Calculated properties

1. diamond cubic elemental silicon [Fd-3m], Y substitutional, charge 0, spin 1/2, about C1 symmetry, nucleus: Si with 4 Si at 2.35 to 2.36 Å, 5.32 Å from the atom with the most spin: DD-PBE0 on HSE06 geometries (remark: sensitive to the k-mesh) ∫(ρ↑ − ρ↓) dV over the atom's Voronoi cell 0.025 electrons
2. baddeleyite-type hafnium(IV) oxide, substitutional Mo impurity at the Hf site, charge 0, spin 1, about C1 symmetry, nucleus: Hf with 7 O at 2.04 to 2.25 Å, 3.41 Å from the atom with the most spin: PBEsol on HSE06 geometries ∫(ρ↑ − ρ↓) dV over the atom's Voronoi cell 0.008 electrons